Computed values

Calculations on the reaction MoCp2Cl2* → Mo(cyclo[CCHCHCHCH])CpCl2* + H* on Mo(110) precovered with 11.4 O per nm² (1.75 nm² cell) with optB88-vdW//rev-vdW-DF2 (remark: the same calculation in rev-vdW-DF2 missed its lab check on clean surfaces' barriers; the layer has a lower arrangement that the search missed; the layer rearranges into a higher form than its reference, and a lower one may exist; it binds differently on the clean surface) yield a difference in gas-referenced transition-state energy between the covered and clean surfaces (covered − clean) of 1.01 eV.
With r2SCAN+rVV10//rev-vdW-DF2, we obtain for the reaction Ru(Me-amd)2(CO)2* → Ru(Me-amd)(CO)2* + Me-amd* on Ru(10-15) precovered with 5.9 O per nm² (1.69 nm² cell, Me-amd: N,N'-dimethylacetamidinate) (remark: the same calculation in rev-vdW-DF2 missed its lab check on clean surfaces' barriers; the layer rearranges into a higher form than its reference, and a lower one may exist; the search may have missed a lower arrangement of the layer; it binds differently on the clean surface) a difference in gas-referenced transition-state energy between the covered and clean surfaces (covered − clean) of 1.66 eV.